chalcopyrite-type NaPN₂ by the Bethe-Salpeter equation (on r2SCAN's bands) → binding energy of the lowest singlet exciton by the Bethe-Salpeter equation 0.714 eV, height of the first bright exciton above the lowest singlet 0.000 meV, total oscillator strength of the first bright exciton 3.40 per nm³, best-polarised oscillator strength of the first bright exciton 5.1 per nm³, height of the lowest singlet exciton above the lowest triplet 172.1 meV
RbOsP in P4/nmm by r2SCAN+rVV10 → calculated band gap 0.0 eV
Nb₆ZnTe in Pm-3 by r²SCAN → logarithmic mean energy of the phonons that couple in r2SCAN 16.2 meV, London penetration depth without defects in r2SCAN 83 nm, coherence length without defects in r2SCAN 15 nm, spread of the superconducting gap over the Fermi surface in r2SCAN 33 %, product of λ and the phonons' mean square energy in r2SCAN 326 meV²
KLaCdO₃ in R3m by r²SCAN → density 5.26 g/cm³, energy above competing phases 32 meV/atom, cohesive energy 4.69 eV/atom
AuSn₃Sb₆ in R-3m, wavelength: 633, thickness: 10 by PBEsol, from the optical spectrum → plasma energy of the free electrons 7.11 eV
SrAl₂Se₄ in Cccm by r²SCAN → density 4.00 g/cm³, energy above competing phases -80 meV/atom, cohesive energy 4.20 eV/atom
CaHgGe in P6₃/mmc by r²SCAN → share of sunlight that a flat surface absorbs 44 %, plasmonic quality −ε1/ε2 at 633 nm 0.00, reflectance at 633 nm 54 %, transmittance of daylight through a film 10 nm thick 16 %
SrGaSi in P-6m2 by r2SCAN+rVV10 → magnetic moment 0.0 μB per atom
BeB2P3 in Imm2 by r²SCAN → volume 13 Å³ per atom
PdPtBe in P4/mmm, element: Pd by r2SCAN, with a core hole → mean Pd 3d5/2 binding energy with a core hole 335.93 eV, range of the Pd 3d5/2 binding energies over the sites 1.43 eV
NaBeAs₂ in P4/nmm by r2SCAN+rVV10, for the best-conducting or the mean polarisation → energy of the lowest plasmon for the best-conducting or the mean polarisation 3.49 eV
Li₃TiO₃F in Pmn2₁ by HSE → calculated band gap 6.4 eV
Zr₂N₂ICl in R3m by HSE06 with spin-orbit coupling → excess of the least direct gap over the band gap by HSE06 with spin-orbit coupling 1.19 eV, narrowing of HSE06's band gap by spin-orbit coupling 0.41 eV
AcCl₃ in P6₃/m by r2SCANh → magnetic moment 0.0 μB per atom
PrTeBr in P4/nmm by r2SCAN+rVV10 → density 6.45 g/cm³, energy above competing phases 40 meV/atom
Te₃O₅F₂ in P2₁ by r2SCAN+rVV10 (remark: without LO-TO splitting) → highest zone-center phonon 808 cm⁻¹